Ba2CuTcO6 (space group I4/mmm, No. 139); DFT (r2SCAN) (remark: the magnetic order is undecided); total magnetic moment per atom: 0.16 μ_B/atom
Tl4Fe3Cl12 (space group C2/m, No. 12); r2SCAN+U+rVV10; total magnetic moment per atom: 0.00 μ_B/atom
Ti3Ta2S6 (space group R-3m, No. 166); r2SCAN+D3; total magnetic moment per atom: 0.00 μ_B/atom
MgSiF6 (magnesium silicofluoride) (space group P312, No. 149); hybrid DFT (HSE06); total magnetic moment per atom: 0.00 μ_B/atom
Na2UF8 (space group I4/mmm, No. 139); DFT (r2SCAN); total magnetic moment per atom: 0.00 μ_B/atom
Sr5Ta4O15 (space group P-3c1, No. 165); r2SCANh; total magnetic moment per atom: 0.00 μ_B/atom
KBaBi (space group F-43m, No. 216); DFT (r2SCAN); total magnetic moment per atom: 0.00 μ_B/atom
GdCdAlTiO6 (space group Pc, No. 7); r2SCAN+U (remark: the magnetic order is undecided); total magnetic moment per atom: 0.70 μ_B/atom
Re2Be3B (space group P63/mmc, No. 194); DFT (PBE); total magnetic moment per atom: 0.00 μ_B/atom
CrO2H (chromium(III) oxyhydroxide) (space group Pnnm, No. 58); DFT (r2SCAN); total magnetic moment per atom: 0.00 μ_B/atom
rhombohedral caesium germanium bromide; HSE06+D3; total magnetic moment per atom: 0.00 μ_B/atom
LuBi2U3Te3 (space group P63/mcm); r2SCAN+rVV10; total magnetic moment per atom: 1.07 μ_B/atom